Simulation summary

Calculations on the gas-phase reaction Ni(PF3)4 → Ni(PF3)3 + PF3 with r²SCAN-D4//PBE0-D3(BJ) (remark: this method missed its lab check) yield a bond dissociation enthalpy at 298 K of 174.3 kJ/mol.
Calculations on AlHBr2_ad → AlHBr_ad + Br_ad on Al-terminated γ-TiAl (110) with optB88-vdW//rev-vdW-DF2 (remark: the same calculation in rev-vdW-DF2 missed its lab check) yield an activation barrier from the adsorbed reactant of 0.32 eV and an energy of the transition state relative to the gas-phase reactant of -1.76 eV.